Simulation summary

[vdW-DF-cx] RhNiCuZn (F-43m), (110) surface, 8.2 Å film (remark: doubtful): E_vac − EF = 4.77 eV
[HSE06] YOs2Si2 (I4/mmm), (100) surface, 4.1 Å film: E_vac − EF = 4.51 eV
[r2SCAN+SOC] HfTi2Ga2 (P4/mbm), (100) surface, 14.4 Å film: E_vac − EF = 4.02 eV
[PBEsol] hexagonal TiTaAl intermetallic (P6₃/mmc, No. 194), (101̄0) slab, 7.9 Å slab: E_vac − EF = 3.97 eV
[PBEsol] tetragonal NiAu₄ intermetallic (I4/m, No. 87), (110) slab, 4.5 Å slab: E_vac − EF = 5.37 eV
[PBEsol+SOC] Ti₂Co intermetallic, (001) surface slab, ≈10-Å-thick layer, film plane {100} in the underlying cubic frame, outermost Ti exchanged for Zr: E_vac − EF = 4.04 eV
[HSE03] tetragonal Pt₄NiAg intermetallic (P4/mmm, No. 123), (110) slab, 7.8 Å slab (remark: doubtful): E_vac − EF = 5.15 eV
[HSE06] rhombohedral Sc₄PtAu₂Zn intermetallic (R3̄m, No. 166), (112̄0) slab, 11.7 Å slab: E_vac − EF = 3.75 eV